formula	space group	system	method	remark	substitution energy [eV]
Pt4Ca3Si2	C2/m, no. 12	As_{Si}, sublattice concentration 1/6	r²SCAN	-	0.1
NbCs2OCl5	I4mm, no. 107	Se_{Cl} (site 1 of 2), sublattice concentration 1/20	HSE	-	3.0
Rh4Ge3Si	Pm, no. 6	Pb_{Ge} (site 3 of 3), sublattice concentration 1/12	r²SCAN	-	1.2
SnAlGa5	P4/mmm, no. 123	Cd_{Sn}, sublattice concentration 1/4	LDA	doubtful: it includes the strain energy of another functional's geometry	0.0
Ga3Se2S	P3m1, no. 156	Te_{Se} (site 4 of 4), sublattice concentration 1/12	rVV10	-	0.6
NbHf3Sc2N6	C2/m, no. 12	S_{N} (site 1 of 2), sublattice concentration 1/18	HSE	-	2.4
VPO4F	C2/c, no. 15	Fe_{V}, sublattice concentration 1/4	GGA-PBEsol	-	3.4
HfRh6Ge3P	P-6m2	Ga substituting for Ge, 1 in 9	r²SCAN	-	-0.1
Hf2BiNaO6	C2/m, no. 12	Nb_{Hf}, sublattice concentration 1/6	GGA-PBEsol	-	2.7
rock salt zirconium carbide	Fm-3m, no. 225	Pb_{Zr}, sublattice concentration 1/16	PET-OMAD-S (machine-learned potential)	-	7.1
Nb4NiAs	P4/mcc	Zr substituting for Nb, 1 in 16	r²SCAN	-	-0.3
tantalum nitride	I41md, no. 109	O_{N}, sublattice concentration 1/18	HSE	doubtful: it includes the strain energy of another functional's geometry	0.3
CuNiCo4	R3, no. 146	Rh_{Co} (next to 6 Co, 3 Cu and 3 Ni), sublattice concentration 1/16	BLYP	doubtful: it includes the strain energy of another functional's geometry	0.0
GaPt2Sc2	Immm, no. 71	Ge_{Ga}, sublattice concentration 1/6	HSE	-	0.3
YCaBa2Te4	P2/m, no. 10	La_{Y}, sublattice concentration 1/4	MACE-MPA-0 (machine-learned potential)	-	-0.5
ZnAuYLa	F-43m, no. 216	Ag_{Au}, sublattice concentration 1/8	optB88-vdW	doubtful: it includes the strain energy of another functional's geometry	1.0
GST124	R3m, no. 160	Cu_{Ge}, sublattice concentration 1/4	r2SCAN+rVV10	-	0.4
ferroelectric lithium niobate	R3c, no. 161	Pt_{Li}, sublattice concentration 1/14	PET-OMat-S (machine-learned potential)	-	6.2
Cd2Pb5Se2Te5	Cm, no. 8	Br_{Te} (site 2 of 5), sublattice concentration 1/15	WC	doubtful: it includes the strain energy of another functional's geometry	-0.6
antifluorite magnesium silicide	-	Cl_{Si}, sublattice concentration 1/16	PBEsol+D3(BJ)	doubtful: it includes the strain energy of another functional's geometry	-0.2
calcium orthostannate	Pbam, no. 55	H_{O} (5-fold site), sublattice concentration 1/32	rev-vdW-DF2	doubtful: it includes the strain energy of another functional's geometry	5.3
In3Sr9O2	P-3, no. 147	Ga_{In} (site 1 of 2), sublattice concentration 1/9	r2SCAN+SOC	-	0.6
CsAgTeS3	P21/c	Se substituting for S (site 3 of 3), 1 in 12	HSE	doubtful: it includes the strain energy of another functional's geometry	0.0
chalcopyrite-type CuPN2	-	Fe_{Cu}, sublattice concentration 1/8	r2SCAN+rVV10	doubtful: it includes the strain energy of another functional's geometry	0.8